Calculated properties

PBEsol predicts that CePdAs2 (P4/nmm) has an elastic tensor component C33 of 154.2 GPa, an elastic tensor component C44 of 57.28 GPa, a ν_VRH of 0.291, a longitudinal sound speed in the polycrystalline material of 4.556 km/s, a S-wave velocity of the polycrystalline material of 2.474 km/s and a Debye temperature ΘD from the average sound velocity of 306.2 K.
r2SCAN gives zirconium chromium aluminum carbide (ZrCr₂AlC₂) (P6₃/mmc) (at the lattice parameters of TiCr₂AlC₂) an elastic tensor component C33 of 356.8 GPa, an elastic tensor component C44 of 175.3 GPa, a ν_VRH of 0.245, a longitudinal sound speed in the polycrystalline material of 8.287 km/s, a S-wave velocity of the polycrystalline material of 4.814 km/s and a Debye temperature ΘD from the average sound velocity of 709.2 K.
HSE06 gives yttrium copper carbide (YCuC) (P4₂/mmc) an elastic tensor component C33 of 207.3 GPa, an elastic tensor component C44 of 39.68 GPa, a ν_VRH of 0.304, a longitudinal sound speed in the polycrystalline material of 5.802 km/s, a S-wave velocity of the polycrystalline material of 3.081 km/s and a Debye temperature ΘD from the average sound velocity of 407.4 K.
r2SCAN gives the Pt-Mg-Al compound Pt₄Mg₃Al (I4/mmm) an elastic tensor component C33 of 206.9 GPa, an elastic tensor component C44 of 87.88 GPa, a ν_VRH of 0.281, a longitudinal sound speed in the polycrystalline material of 4.610 km/s, a S-wave velocity of the polycrystalline material of 2.543 km/s and a Debye temperature ΘD from the average sound velocity of 341.2 K.
PBEsol gives barium calcium telluride (BaCaTe₂) (P4/mmm) (at the lattice parameters of BaSrTe₂) an elastic tensor component C33 of 65.51 GPa, an elastic tensor component C44 of 13.33 GPa, a ν_VRH of 0.234, a longitudinal sound speed in the polycrystalline material of 3.371 km/s, a S-wave velocity of the polycrystalline material of 1.987 km/s and a Debye temperature ΘD from the average sound velocity of 193.0 K.
r2SCAN predicts that Hf₂CTe (P6₃/mmc) has an elastic tensor component C33 of 299.3 GPa, an elastic tensor component C44 of 114.8 GPa, a ν_VRH of 0.221, a longitudinal sound speed in the polycrystalline material of 4.988 km/s, a S-wave velocity of the polycrystalline material of 2.986 km/s and a Debye temperature ΘD from the average sound velocity of 379.0 K.
HSE06 predicts that zirconium platinum nickel silicide (Zr₂PtNi₃Si₄) (P4̄m2) has an elastic tensor component C33 of 310.1 GPa, an elastic tensor component C44 of 98.29 GPa, a ν_VRH of 0.322, a longitudinal sound speed in the polycrystalline material of 6.118 km/s, a S-wave velocity of the polycrystalline material of 3.137 km/s and a Debye temperature ΘD from the average sound velocity of 434.0 K.
r2SCAN gives the Ca-Sc-In compound CaSc₂In₄ (I4/mmm) an elastic tensor component C33 of 85.94 GPa, an elastic tensor component C44 of 32.35 GPa, a ν_VRH of 0.262, a longitudinal sound speed in the polycrystalline material of 4.276 km/s, a S-wave velocity of the polycrystalline material of 2.428 km/s and a Debye temperature ΘD from the average sound velocity of 275.6 K.